Simulation summary

When Ge5As4 (Pnma) is calculated with HSE06 hybrid DFT, the theoretical band gap is 1.87 eV.

When Cr2Ta2O11 (No. 166) is calculated with HSE06 hybrid DFT, the theoretical band gap is 3.18 eV.

We ran r2SCAN meta-GGA on Zn2Si5O12 (No. 1) and found that its theoretical band gap is 4.69 eV.

We ran an optimally tuned hybrid with spin-orbit coupling on CsGaSe2-mC16 (C2/c) and found that its theoretical band gap is 4.41 eV.

When W2Tc6ZnSi15 (No. 107) is calculated with r2SCAN meta-GGA, the theoretical band gap is 0.00 eV.

When GdAg7HgSn3Te4Se8 (No. 1) is calculated with r2SCAN meta-GGA, the theoretical band gap is 0.42 eV.

When CuV2O6 (No. 2) is calculated with HSE06 hybrid DFT, the theoretical band gap is 3.50 eV.

We ran GGA-PBEsol on Zr4BN (No. 74) and found that its theoretical band gap is 0.00 eV.

When Ba7GdAlZrTi6O24 (No. 160) is calculated with HSE06 hybrid DFT, the theoretical band gap is 3.96 eV.

We ran r2SCAN+U on Ba2SrLa2Cu2Ti3O15 (Pma2) and found that its theoretical band gap is 0.13 eV.

We ran HSE06 hybrid DFT on InVTe2O8 (No. 14) and found that its theoretical band gap is 4.09 eV.

When Cu2ZnTiS4 (P-42m) is calculated with HSE06 hybrid DFT, the theoretical band gap is 2.11 eV.